Calculated properties

thermal ALD of Ir on Ir(100) from Ir(CH2CHCH2)3, then O2, then H2, doses: 10 Pa for 2 s then 100 Pa for 10 s then 100 Pa for 10 s, with 5 s purges by a mean-field microkinetic model on r²SCAN+rVV10//rev-vdW-DF2 (worse than guessing on published processes) (remark: this model missed its lab check; the model has no sink for the precursor's carbon, so any that stays limits growth; self-limited growth; the cycles swing, perhaps falsely, and their mean is taken) → net areal density of Ir atoms added per cycle at 100 °C 0.55 atoms/nm²